According to r2SCAN with HSE06 band edges, a zirconium-on-lutetium substitution in strontium lutetium oxide (#62) (4c lattice site at (0.08, 0.25, 0.89) in reduced coordinates) (remark: further charges may be stable) has an emission width at 300 K (hole capture at charge 0) of 0.64 eV.
At the r2SCAN with HSE06 band edges level, the oxygen self-interstitial in Ge(SeO<sub>3</sub>)<sub>2</sub> (#14) (optimal growth conditions for forming the defect) (remark: further charges may be stable) shows a formation energy with Fermi level at valence band top (charge +1) of 1.47 eV, a formation energy with Fermi level at valence band top (charge 0) of 1.93 eV and a formation energy with Fermi level at valence band top (charge -2) of 9.65 eV.
According to r2SCAN+rVV10, K<sub>4</sub>NdDy<sub>3</sub>Te<sub>8</sub> (#166) (remark: 4f levels left out) has an energy above hull of 2 meV/atom, a density of 5.32 g/cm³ and a formation energy with spin-orbit coupling of -1.644 eV/atom.
According to r2SCAN with HSE06 band edges, interstitial H in Zn8Se7S (F-43m) has a transition level above valence band (+1/-1) of 1.72 eV and a transition level below conduction band (+1/-1) of 0.76 eV.
According to r2SCAN with HSE06 band edges, chromium in an interstitial position in PZT 50/50 (#160) (remark: further charges may be stable) has a unpaired electrons (charge +6) of 0.00, a unpaired electrons (charge +5) of 1, a unpaired electrons (charge +4) of 2, a unpaired electrons (charge +3) of 3 and a unpaired electrons (charge +2) of 4.
At the r2SCAN+rVV10 with HSE06 band edges level, N on S's site in BiInTeS2 (P21/m) (site 2e at 0.95 0.25 0.12) shows a unpaired electrons (charge +1) of 0.00, a unpaired electrons (charge 0) of 1 and a unpaired electrons (charge -1) of 0.00.
At the r2SCAN+rVV10 level, a configurationally random alloy of CdSeS (11.4% S) (#216) shows a formation energy of -0.7 eV/atom.
At the DFT (r2SCAN) level, a (103) slab of LiUN<sub>2</sub> (#141) (top layer Li, then half a layer of N and N) shows a moment within spheres of topmost atoms (U) of 0.91 μB.
At the r2SCAN+rVV10 level, a (10-11) slab of CdSnAsP (#160) (top layer half a layer of Cd, then As) shows a work function of 4.8 eV.
According to DFT (r2SCAN), interstitial gallium (Ga<sub>i</sub>) diffusion in zinc-blende ZnS (q = +3) has a migration barrier (in all three dimensions) of 2.07 eV.
At the r2SCAN with HSE06 band edges level, a vacancy on the zinc sublattice in BaZn<sub>2</sub>Si<sub>2</sub>O<sub>7</sub> (#63) (remark: further charges may be stable) shows a transition level above valence band (-1/-2) of 2.25 eV and a transition level below conduction band (-1/-2) of 3.02 eV.
According to hybrid DFT (HSE06), a (0001) slab of bismuth sulfate (#148) (top layer BiO<sub>3</sub>, then S<sub>3</sub>O<sub>3</sub>, from the bulk band edges) has an ionization potential of 8.5 eV.
At the r2SCAN+rVV10 with HSE06 band edges level, Mg on Cu's site in CuGa2AsTe2 (I-4m2) (in the growth that favours it most) shows a formation energy with Fermi level in mid gap of 0.78 eV.
At the r2SCAN with HSE06 band edges level, a magnesium-on-lanthanum substitution in La<sub>3</sub>CuO<sub>2</sub>S<sub>3</sub> (#62) (growth environment most conducive to this defect, lattice site 4c (0.29, 0.25, 0.39)) (remark: further charges may be stable) shows a formation energy with Fermi level in mid gap of 0.77 eV.
At the DFT (r2SCAN) level, a (001) slab of NbVO<sub>5</sub> (#129) (top layer O, then Nb and 4 O) shows an outer atoms move out from slab middle (O) of 0.10 Å.
According to r2SCAN+rVV10, a (100) slab of C<sub>14</sub>H<sub>14</sub>Cl<sub>2</sub>N<sub>4</sub>Zn (#4) (top layer H (out of CH<sub>2</sub>), then H (out of NH), H, half a layer of C, C, N (out of NH), Cl, CH (out of CH<sub>2</sub>) and CH<sub>3</sub>, from the bulk band edges) has an ionization potential of 5.9 eV.
At the hybrid DFT (HSE06) level, Cd vacancy in MgCdSe2 (R3m) (remark: further charges may be stable) shows a transition level above valence band (+2/0) of 0.65 eV, a transition level below conduction band (+2/0) of 1.66 eV, a transition level above valence band (0/-1) of 0.98 eV, a transition level below conduction band (0/-1) of 1.32 eV, a transition level above valence band (-1/-2) of 1.01 eV and a transition level below conduction band (-1/-2) of 1.30 eV.
According to r2SCAN with HSE06 band edges, AlSiO<sub>3</sub> (#162) has a p type limit above valence band of 1.76 eV and a n type limit below conduction band of 2.44 eV.
At the r2SCAN+rVV10 with HSE06 band edges level, a zinc-on-indium substitution in wurtzite indium arsenide (optimal growth conditions for forming the defect) shows a formation energy with Fermi level at valence band top (charge 0) of 0.52 eV and a formation energy with Fermi level at valence band top (charge -1) of 0.56 eV.
According to r2SCAN with HSE06 band edges, a vacancy on the oxygen sublattice in SrY<sub>2</sub>Si<sub>3</sub>O<sub>10</sub> (#2) (2i, frac. coords. 0.03 0.71 0.04, growth conditions minimizing the defect's E<sub>form</sub>) has a formation energy with Fermi level at valence band top (charge +2) of -5.26 eV, a formation energy with Fermi level at valence band top (charge +1) of -1.99 eV, a formation energy with Fermi level at valence band top (charge 0) of 1.25 eV and a formation energy with Fermi level at valence band top (charge -1) of 7.75 eV.
According to DFT (r2SCAN), the (101) surface of Sr3La2N4 (C2/m) (ending in N (out of SrLaN2) over SrLa (out of SrLaN2) and SrLaN2) has a work function of 2.3 eV.
At the DFT (r2SCAN) level, a neutral vacancy on the sulfur sublattice in CsCl-type strontium sulfide (S-rich) shows a formation energy of 4.8 eV.
According to DD-RSH-CAM, hydrogen in an interstitial position in RbLuO<sub>2</sub> (#166) has a transition level above valence band (+1/-1) of 4.80 eV and a transition level below conduction band (+1/-1) of 1.91 eV.
At the r2SCAN+rVV10 level, a (30-1) slab of HgCdTe<sub>2</sub> (#8) (top layer half a layer of HgCdTe<sub>2</sub>, then HgCdTe<sub>2</sub>, from the bulk band edges) shows an ionization potential of 5.4 eV.